DFT results

Formula, Space group, Case, Functional, Remark, Result
Cu6Al5, Cmmm, -, "r²SCAN, harmonic", -, "lowest Γ-point optical phonon frequency (r2SCAN, negative if imaginary) 54 cm-1; ω_max(Γ) (r2SCAN, no LO-TO splitting) 355 cm-1; DFT (r2SCAN) frequency of the lowest-lying period-doubling lattice mode (imaginary taken as negative) 26 cm-1; phonon ω_min (r2SCAN, negative if imaginary, else 0) 0 cm-1; phonon cutoff frequency from r2SCAN 367 cm-1; mean phonon wavenumber at the r²SCAN level 200 cm-1"
Ti4ZnGe7, I-4m2, -, r²SCAN, -, cell volume per atom 15.9 Å³ per atom
LiHg2AlTe4, Pmn21, -, r²SCAN+rVV10, -, ρ 6.11 g/cm³; energy above the convex hull of competing phases 7 meV per atom; cohesive energy 2.58 eV per atom
Fe3Pd4, I4/mmm, -, r²SCAN, -, ρ 10.05 g/cm³; energy above the convex hull of competing phases 10 meV per atom; cohesive energy 4.47 eV per atom; D(EF) 0.62 per eV per atom
La2MgSi2, P4/mbm, (110)-oriented surface, r²SCAN, "on (110), with the saddle 2.26 eV below the gas", r2SCAN CO2(g) dissociative chemisorption barrier 0.00 eV
PbTbCuSe3, Pnma, (001)-oriented surface, r²SCAN+rVV10, 4f levels left out, electron affinity Eea calculated with a semilocal XC functional 2.87 eV; semilocal ionization energy 4.37 eV
spinel MgSc2Te4, -, H interstitial, "the study of a defect (r²SCAN+rVV10, against HSE06's band edges)", -, defect formation enthalpy at mid-gap EF under the growth conditions most favourable to the defect 1.72 eV
perovskite LaScO3, -, "(100)-oriented surface, atoms: as cut, against: GaAs", "HSE06, as a correction to r²SCAN", -, ionization energy I from DFT-HSE06 8.19 eV; electron affinity (EA) from the HSE06 hybrid functional 2.32 eV
MoAl3, Immm, -, r²SCAN, -, bulk modulus B0 148 GPa
La4Zn2O, I4/mmm, (112)-oriented surface, r²SCAN+rVV10, -, specific surface energy 1.06 J m⁻²
kyawthuite (BiSbO4), C2/c, -, "the study of doping limits (r²SCAN, against HSE06's band edges)", -, n-type doping limit (E_CBM − EF) 0.14 eV; p-type doping limit above the VBM 1.18 eV
Ba2(O2)F2, C2/m, (20-3)-oriented surface, r²SCAN, -, specific surface energy 0.46 J m⁻²
CdSbBr, P2_1/m, -, rev-vdW-DF2, -, cell volume per atom 30.8 Å³ per atom
Ti5Te, C2/m, -, GGA-PBEsol, -, bulk modulus B0 119 GPa
Hf4TaN4, I4/m, compare: mixture, GGA-PBEsol, -, GGA-PBEsol atomic volume 12.30 Å³ per atom; PBEsol formation enthalpy ΔHf at 0 K -1.635 eV per atom
NH4PbI3, Pnma, -, r²SCAN+rVV10, -, heat of formation -0.57 eV per atom